CaTl2Cs2Cl6 in C2/m / r2SCAN+rVV10 / energy above hull: 76 meV/atom / cohesive energy: 3.50 eV/atom / density: 3.99 g/cm³ / formation energy with spin-orbit coupling: -1.983 eV/atom
La8SiTe4S3 in R-3m / r2SCAN+rVV10 / nearest neighbours (La–S): 2.96 Å / nearest neighbours (La–Si): 2.97 Å / nearest neighbours (La–Te): 3.26 Å